{"compound": "OH-covered Cu2O(100) (5.6 bridging OH per nm²), a model for native Cu oxide", "system": "(cyclopentadienyl)trimethoxohafnium adsorbed, 1.43 nm² periodic slab model", "method": "transition-state theory on optB88-vdW//r2SCAN+rVV10", "remark": "not checked against measurements", "Arrhenius activation energy E_a,des for desorption of the intact molecule, T = 250 °C [eV]": 1.13, "log10 of the rate coefficient for molecular desorption in s⁻¹ at 150 °C": 8.1, "log10 of the rate coefficient for molecular desorption in s⁻¹ at 250 °C": 10.7, "log10 of the rate coefficient for molecular desorption in s⁻¹ at 350 °C": 12.4}
{"compound": "cleavage of CO2* into CO* and O* on Ru(0001) with 9.8 CO per nm² preadsorbed", "system": "periodic surface cell of 1.02 square nanometres", "method": "rev-vdW-DF2", "remark": "not checked against measurements", "surface reaction energy ΔE, each adsorbate in its own cell [eV]": -0.62}
{"compound": "single Li atom on free-standing graphene with a V4 pore formed by removing a C atom together with its three nearest neighbours, 6 rim atoms each capped by one H", "method": "RPBE on r2SCAN+rVV10 geometries", "remark": "not checked against measurements", "trans-sheet penetration energy barrier measured from the as-landed position [eV]": 0.57}
{"compound": "polar orthorhombic (Pca21) HfO2 with Y on 12.5% of the cation sites and compensating vacancies on 3.12% of the O sites", "system": "(001) film at 0% biaxial strain, one quasi-random Hf28Y4O62 cell, single domain, axis 1 the long one and 3 along the polarization as counted from fluorite", "method": "r²SCAN", "remark": "not checked against measurements", "stiffness matrix element C11 [GPa]": 343, "stiffness matrix element C22 [GPa]": 381, "stiffness matrix element C33 [GPa]": 388, "stiffness matrix element C23 [GPa]": 131, "stiffness matrix element C13 [GPa]": 111, "stiffness matrix element C12 [GPa]": 140}